Computed values

| compound | functional | remark | ΔEel for the reaction [eV] | free energy change of the reaction at 200 °C, 1 bar of each gas [eV] | free energy change of the reaction at 300 °C, 1 bar of each gas [eV] | free energy change of the reaction at 400 °C, 1 bar of each gas [eV] |
|---|---|---|---|---|---|---|
| the reaction MoO2I2(g) + 2 NH3(g) → Mo(s) + N2(g) + 2 H2O(g) + 2 HI(g) | RPBE//rev-vdW-DF2 | this method missed its lab check, putting depositions too far uphill | 2.43 | 0.89 | 0.63 | 0.37 |